HfZrSeS$_{3}$, 2D slab | PET-OMAD-S (machine-learned potential) | E$_{mix}$ (reference: HfZrSe$_{4}$ and HfZrS$_{4}$ sheets of the same type) 0.181 meV/atom